Q: What does PBEsol on r2SCAN+rVV10 geometries give for 8-formula-unit perovskite CaTiO3 supercell with 2 K for Ca and 2 Ta for Ti (one SQS supercell, zero stress, Cc symmetry, apc ≤ bpc ≤ cpc) (remark: not checked against measurements)?
A: The mean K Born charge Z* parallel to a is 1.19 e, the average Born effective charge of K along the b axis is 1.19 e, the avg. K Born effective charge (BEC, cc component) is 1.15 e, the mean Ca Born charge Z* parallel to a is 2.47 e, the average Born effective charge of Ca along the b axis is 2.47 e and the avg. Ca Born effective charge (BEC, cc component) is 2.55 e.